Compound; Space group; System; Method; Remark; Result
Cu; Fm3̄m, No. 225; Ag_Cu center, on 1 of 27 sublattice sites; GGA-PBE; doubtful; D(E) averaged from about 0.4 eV below to about 0.4 eV above EF 0.295 states/eV per atom
CuGaO₂; Pna2₁, No. 33; -; BLYP; doubtful: it includes the strain energy of another functional's geometry; formation energy per atom -1.16 eV/atom